Calculated properties

r²SCAN run on Ti8CN2 (C2/m), dilute Cu solute finished: heat of solution of Cu = 1.83 eV, heat of solution of Cu at saturation = 2.18 eV, change of volume by one atom of Cu = -4.6 Å³, excess of the heat at saturation over that from the element = 0.35 eV
r2SCAN+rVV10 run on cubic ordered Ge0.125Si0.875 (P-43m), (111)-oriented surface (remark: may be polar) finished: surface energy = 1.75 J/m2